- orthorhombic Pd₃Ag₄Au [Immm, No. 71]: DFT-r2SCAN CIELAB lightness L* 82, a* value 2, CIELAB yellow-blue coordinate b* 5, metric chroma C*ab 5